Calculated properties

DFT-r2SCAN run on Sc2NTe (space group No. 166) finished: mean Bader charge (Sc) = 1.63 e, mean Bader charge (N) = -2.04 e, mean Bader charge (Te) = -1.22 e